Simulation summary

H:Si0.5Ge0.5(100)-2×1 with both atoms of every dimer singly H-terminated, band of the bend of GeH bonded to Ge and two Si (mixed with the bend of GeH bonded to three Si; 2 modes per cell) at the reacting site before the step Si-H* + MoO2Cl2 → Si-MoO2Cl* + HCl, cell area 1.2 nm² by rev-vdW-DF2 (remark: one random arrangement of the alloy) -> ω_harm (intensity-weighted mean) 538 cm^-1
diamond cubic elemental silicon, substitutional boron neighboring substitutional gallium (B_Si–Ga_Si), charge -1, spin 1/2, about C3v symmetry, nucleus: Si with 4 Si at 2.36 to 2.37 Å, 5.77 Å from the atom with the most spin, mean of 3 alike by DD-PBE0 on HSE06 geometries (remark: probably depends on the cell's size; the isotropic part lacks core polarization) -> isotropic part of the ²⁹Si hyperfine tensor -2.21 MHz, axial component b of the ²⁹Si hyperfine tensor (A∥ = a + 2b) -1.35 MHz
amorphous Al2O3 with 7.2 OH per nm², carrying the product of MoF6 → MoF5* + F* (with one of the surface's O pulled off it and onto the Mo in the product's settled form, so that the unit has no bond to the surface), reaction MoOF5* + H2 → MoHOF4* + HF, 1.11 nm² cell, gas at 10 Pa by transition-state theory on ωB97M-V//r²SCAN+rVV10 (remark: not checked against measurements; one patch of a glass that a learned potential made; the precursor's own reaction is doubtful; the slab has a lower form) -> activation energy for reaction out of the adsorbed state from the Arrhenius equation at 250 °C 1.73 eV, base-10 logarithm of the unimolecular rate constant from the adsorbed state in s⁻¹ at 250 °C -5.7, lg(k_rev/s⁻¹), T = 250 °C 1.7, Arrhenius activation energy for product desorption into the gas phase at 250 °C 0.32 eV, 250 °C desorption rate constant of the gaseous product, as log10(k/s⁻¹) 12.6, log10 of the reaction probability per surface collision at 250 °C -19.0
wurtzite ZnO containing 41.7 at.% calcium relative to total cations, zero stress, one Zn28Ca20O48 special quasirandom structure (SQS) by DFT-PBEsol (remark: the same calculation in HSE06 missed its lab check) -> calculated band gap (counting any defect levels) 1.79 eV
CuAgO2 (C2/m, #12), relaxed using the r2SCAN functional, b the shortest axis and a the longest by DFT-PBEsol (remark: it has a gap, or nearly one, in some functional, so may be no metal; the lattice has imaginary phonons at 295 K in one or more functionals) -> v_F (Fermi-surface average) 2.20 ×10⁵ m/s
gas-phase conversion of TiF4 to TiClF3 via protonolysis by HCl with release of HF by PW6B95-D3(BJ)//ωB97X-D3(BJ) (remark: the same calculation in ωB97M-V missed its lab check on activation energies) -> enthalpic barrier at 298 K from infinitely separated reactants along the singlet reaction path 50.7 kJ/mol
bare ruthenium(0001), reaction Hf(NEtMe)4 → Hf(NEtMe)3* + NEtMe* (Hf(NEtMe)4 = tetrakis(ethylmethylamido)hafnium) at a full inhibitor layer of acetylacetone (enol) (bound by Hacac → C5H7O2* + ½ H2; 2.5 per nm²), in-plane cell area 1.57 nm², pressure of the gas 10 Pa by transition-state theory on optB88-vdW//r²SCAN+rVV10 (remark: not checked against measurements; the inhibitors move aside, over an unknown barrier; with estimated vibrations) -> base-10 logarithm of the unimolecular rate constant from the adsorbed state in s⁻¹ at 250 °C -9.2
STHs (O-O peroxide defect, q = +2) in a-Ga-Zn-O (Ga/Zn = 1/5), averaged over sites at the VBM, E_F = E_C, relative to the pristine film by HISS (remark: a learned potential made the glass; not checked against measurements, and a related check on crystals missed) -> E_form, charge state +2 4.79 eV
gas-phase reaction Al(C2H5)2F → Al(C2H5)F + C2H5 by r²SCAN+rVV10//PBE0-D3(BJ) (remark: not checked against measurements) -> ΔH_rxn at 298 K 291.0 kJ/mol
a free-standing (100) film of 8 cation layers cut from rock salt (Fm-3m) MgO, 2×2 cell, with 2 H2O taken up on each face per 35 Å² cell by one-shot HSE06 on r²SCAN+rVV10 orbitals and geometries (remark: this method missed its lab check; sensitive to the arrangement of H; the k-mesh can miss a band edge) -> mean bulk-based ionization potential (IP) of the top and bottom surfaces 6.42 eV
Cl⁻ + NiH⁺ ion-pair channel of gas-phase NiHCl under electron impact by PBE0-D3(BJ)//ωB97X-D3(BJ) (remark: not checked against measurements) -> thermochemical threshold at 0 K 8.45 eV
aqueous conversion of [Zn(NH3)2(H2O)4]²⁺ (octahedral, singlet) to [Zn(NH3)2(H2O)2]²⁺ (tetrahedral, singlet), balancing H2O in the liquid state by LC-ωPBE-D3(BJ)/SMD//B3LYP-D4 with no outer waters (remark: not checked against measurements) -> ΔG°(25 °C) -15.1 kJ/mol
NH3 + SiF(OH)2(OSiH3) reaction yielding SiF(OH)2(NH2) + SiH3(OH) in water, un-ionized molecules at 1 M in pure water, without explicit solvation by LC-ωPBE-D3(BJ)/SMD//B3LYP-D4 (remark: checked against only a few measurements) -> change in Gibbs energy on reaction at 25 °C 42.0 kJ/mol
CF3COF(g) dissociating to CF3(g) and FCO(g), parent molecule: trifluoroacetyl fluoride by r²SCAN-D4//ωB97X-D3(BJ) (remark: not checked against measurements) -> energy required to break the bond at T = 0 K 3.56 eV
thermal ALD of Rh on Rh(111) from Rh(acac)3, then AlH3(N(CH3)3), doses: 10 Pa for 2 s then 100 Pa for 10 s, with 5 s purges, acac: acetylacetonate by a mean-field microkinetic model on optB88-vdW//rev-vdW-DF2 (worse than guessing on published processes) (remark: this model missed its lab check; the model has no sink for the precursor's carbon, so any that stays limits growth; the cycles deposit an excess of the co-reactant's metal, with solid RhAl favoured; the co-reactant alone keeps depositing its own metal) -> net growth per cycle (GPC) of Rh at 200 °C 0.00 atoms/nm², net growth per cycle (GPC) of Rh at 300 °C 0.00 atoms/nm², net growth per cycle (GPC) of Rh at 400 °C 0.00 atoms/nm²
SiF-covered Mo(321), surface cell area 1.11 nm² by optB88-vdW//rev-vdW-DF2 -> average formation energy ΔE_form per adsorbed species at 11.7 adsorbates/nm², with gaseous HF, SiH4 and H2 as references -2.32 eV
zinc-blende AlP (F-43m), interstitial Cl, with the pure elements as reservoirs by hybrid DFT (HSE06) (remark: a lower state may be missing; not checked against measurements) -> formation energy ΔE_f with the Fermi level at the center of the bandgap 1.83 eV, most stable charge state with the Fermi level at midgap 1 e, energy of formation for net charge +1 with the electron chemical potential at the VBM 0.69 eV, energy of formation for net charge -1 with the electron chemical potential at the VBM 3.70 eV
two-atom system of uncharged Sr and Cs in free space, most stable electronic state found within the spin-unrestricted approach by scalar-relativistic r²SCAN -> net number of unpaired electrons at 3.75 Å 1, net number of unpaired electrons at 4 Å 1, net number of unpaired electrons at 4.4 Å 1
clean CoSi2(111) with the surface stacking sequence Si/Co/Si, F atom (bonded to Ti; F-Ti 1.77 Å) of intact adsorbed TiF4, 0.91 nm⁻² coverage by RPBE ΔSCF on r²SCAN+rVV10 geometries (remark: not checked against measurements) -> F 1s binding energy shift relative to F bonded to Ti in gas-phase TiF4 (work function of the adsorbate-free surface added) -3.59 eV
gas-phase dissociative electron attachment e⁻ + BMe2(NHtBu) → BMe(NHtBu)⁻ + CH3 by B2GP-PLYP-D3(BJ)//ωB97X-D3(BJ) (remark: not checked against measurements) -> thermochemical threshold at 0 K 4.23 eV
the gas-phase insertion RhCl(PF3)2 + SiH2 → Rh(SiH2Cl)(PF3)2 by CCSD(T)//ωB97X-D3(BJ) (remark: the same calculation in ωB97M-V missed its lab check on transition metals' reaction enthalpies) -> heat of reaction ΔH at 298 K -274.7 kJ/mol
2H-WSe2 (P63/mmc) with a substitutional Re_W density of 6.7×10²⁰ cm⁻³ (4.17% of the W sublattice), bulk layered crystal, periodic array of neutral dopants, at the undoped r2SCAN+rVV10 lattice, site symmetry mm2, no spin-orbit coupling by LAK on r²SCAN+rVV10 geometries (remark: not checked against measurements) -> calculated undoped host band gap 1.201 eV
AlIr (Pm-3m, #221), H substituting for Ir in an off-center position by r²SCAN + defect scattering theory (remark: not checked against measurements; spin-orbit coupling would change it) -> residual resistivity per atomic percent in the dilute limit 8.27 μΩ cm per at.%
nitrogen substituting for oxygen in amorphous indium gallium zinc oxide (In:Ga:Zn = 1:1:4), charge -1, as a nitride ion, with N bonded to Zn at 1.83 Å, Zn at 1.88 Å, Zn at 1.88 Å, In at 2.15 Å by DFT (r2SCAN) (remark: a learned potential made the glass; in a larger cell the conduction band may take its electrons) -> highest harmonic vibrational frequency of the defect atoms (host fixed) 708 cm^-1, atoms-in-molecules (AIM) charge on that nitrogen atom -1.51 e
methylated a-SiO2 (SiOCH model, 2.8 Si-CH3/nm², 1.4 OH/nm²) after the reaction O-H* + MoOF4 → O-MoOF3* + HF, reaction MoOF3* + H2 → MoHF3(OH)*, in-plane cell area 1.45 nm², pressure of the gas 10 Pa by transition-state theory on rev-vdW-DF2//r²SCAN+rVV10 (remark: not checked against measurements; one patch of a glass that a learned potential made; the adsorbed and transition states count from slightly different forms of the surface; the reference surface relaxed to a lower form; the slab may have a lower form; with estimated vibrations) -> base-10 logarithm of the unimolecular rate constant from the adsorbed state in s⁻¹ at 250 °C -9.2
Hf0.5Zr0.5O2 + 6.25 at.% Ge (cation basis), orthorhombic Pbca, antipolar, -3% biaxial strain relative to the polar phase's (001) plane, lowest-energy orientation for this phase, one Hf15Zr15Ge2O64 SQS cell by DFT (r2SCAN) (remark: not checked against measurements) -> total energy relative to the ferroelectric orthorhombic (Pca2_1) film -37.7 meV per formula unit
diamond-cubic germanium (Fd-3m, #227), substitutional carbon neighboring the fluorine interstitial (C_Ge–F_i), expt. lattice, Q = -1 by DFT (r2SCAN) (remark: such values missed their lab check; one k-point can split like atoms by about 0.3 eV) -> initial-state Ge 2p core-level binding energy shift relative to the pristine crystal for an atom 1.6 Å from the defect center 0.24 eV, initial-state Ge 2p core-level binding energy shift relative to the pristine crystal for an atom 1.7 Å from the defect center 0.21 eV, Ge 2p binding-energy shift from the defect-free crystal in the initial-state approximation (average of 2 atoms 3.0 Å from the defect center) 0.22 eV, Ge 2p binding-energy shift from the defect-free crystal in the initial-state approximation (average of 4 atoms 3.2 Å from the defect center) -0.32 eV, Ge 2p binding-energy shift from the defect-free crystal in the initial-state approximation (average of 2 atoms 3.6 Å from the defect center) -0.32 eV, Ge 2p binding-energy shift from the defect-free crystal in the initial-state approximation (average of 2 atoms 4.1 Å from the defect center) -0.34 eV
wurtzite GaN with Lu on 8.33% of the cation sites, (0001) film at -3% biaxial strain, one quasi-random Ga44Lu4N48 cell by DFT (r2SCAN) (remark: not checked against measurements) -> static k value perpendicular to the c-axis at fixed strain 9.25, clamped static relative permittivity along the c axis 10.66
slab model of the orthorhombic Pca21 ZrO2 (010) surface (free-standing, 6 cation layers), polar along c, each face carrying 2 × 2 F in place of 2 O per 27 Å² by r²SCAN on r²SCAN+rVV10 geometries (remark: not checked against measurements) -> energy of the parent bulk crystal relative to the bulk monoclinic (P21/c) phase 50.0 meV per cation
intermediate of the gas-phase abstraction MoO2I2 + CH3 → MoO2I + CH3I, doublet, with both the old and the new bonds by PBE0-D3(BJ)//ωB97X-D3(BJ) (remark: not checked against measurements) -> ΔH(298 K) relative to separated reactants -40.9 kJ/mol
gas-phase reaction Ru(CH3)Cp(CO)2 → Ru(CH3)(CO)2 + Cp by a collision-limit estimate on CCSD(T)//PBE0-D3(BJ) with Lindemann falloff (remark: not checked against measurements) -> log10 of the upper limit to the rate constant in s⁻¹ at 300 °C in 100 Pa of N2 -19.1
formation of RuH2(CH2CHCHCH2)(CO)2 from Ru(CH2CHCHCH2)(CO)2 and H2 by gas-phase oxidative addition by PW6B95-D3(BJ)//ωB97X-D3(BJ) (remark: the same calculation in ωB97M-V missed its lab check on transition metals' reaction enthalpies; a species has a lower, rearranged form) -> heat of reaction ΔH at 298 K -20.5 kJ/mol